Computed values

With r2SCAN, we obtain for the (11-20) surface of Y2PtTe (R-3m) (10.2 Å film) a DOS within ~0.2 eV of EF of 0.520 states/eV per atom.
Calculations on AuAsTe (Pca21) with HSE06+D3 yield a crystal density of 8.612 g/cm^3 and an avg. NN distance rNN of 2.532 Å.